DFT results

hybrid DFT (HSE06) run on KSrGd2Y3O5Cl6 [Cm, no. 8] finished: atomic volume = 23.9 A^3/atom
r2SCAN+rVV10 run on Mg2CoSe3 [Pmn21, no. 31] finished: atomic volume = 20.5 A^3/atom
r2SCAN+rVV10 run on YAuF6 [P4/mnc, no. 128] finished: magnetic moment per atom = 0.00 μB/atom
DFT (r2SCAN) run on CrTcO4 [I41md] (remark: not an altermagnet) finished: maximum spin polarization of the current over all directions = 0.00 %, maximum altermagnetic spin splitting = 0.00 eV, average altermagnetic spin splitting = 0.000 eV
DFT (r2SCAN) run on ZrNb3Fe8 [I-42d, no. 122] finished: G-modulus = 90 GPa, Young's modulus (Y) = 229 GPa
DFT (r2SCAN) run on Ba2LaTc2O6N [I4/mmm] finished: K0 = 147 GPa
DFT (PBEsol) run on Ti2MnAl5 [P4/mmm, no. 123] finished: magnetic moment per atom = 0.00 μB/atom
r2SCAN+DMFT at 600 K with a fixed double counting, paramagnetic run on La10CoPdBi10 [P-4], double counting: fixed, bands: r2scan, kelvin: 600 finished: band gap of the paramagnetic state from DMFT = 0.0 eV, largest persistent on-site moment along one axis in the paramagnetic DMFT solution = 1.31 μB, max. local √⟨m_z²⟩ (DMFT) = 1.64 μB
DFT (r2SCAN) run on Hf2Fe9Ge4Si2 [R-3m], (01-12) surface finished: E_surf = 1.70 J m-2
DFT (r2SCAN) run on Li3La2V4O12 [P42/mmc, no. 131] finished: atomic volume = 10.9 A^3/atom
r2SCAN+rVV10 run on CoSiTe4 [C2/c, no. 15] finished: theoretical density = 6.80 g/cm³, energy relative to competing phases = 76 meV per atom, energy of cohesion = 3.40 eV atom⁻¹, density of states at the Fermi level = 0.43 per eV per atom
DFT (r2SCAN) run on Ca2Y3Co5C5 [Pmmm] finished: largest site-resolved magnetic moment = 1.52 μB, saturation magnetic polarisation Js = 0.00 T, magnitude of the spin polarisation P at the Fermi energy = 0.00 %, magnetic energy difference ΔE = E_other − EFM (lowest-energy other order) = -58.6 meV per magnetic atom
DFT (r2SCAN) run on sodium pentasulfide(010) surface [Pnma, no. 62], different surface termination finished: E_surf = 0.27 J m-2
DFT (r2SCAN) run on SrY3HfN5 [P21/m, no. 11] finished: theoretical density = 6.87 g/cm³, energy of cohesion = 6.25 eV atom⁻¹
r2SCAN+rVV10 run on HfHO [P4/nmm, no. 129] finished: G-modulus = 96 GPa, Young's modulus (Y) = 246 GPa
DFT (r2SCAN) run on Mo2MnB4 [Immm] finished: atomic volume = 9.4 A^3/atom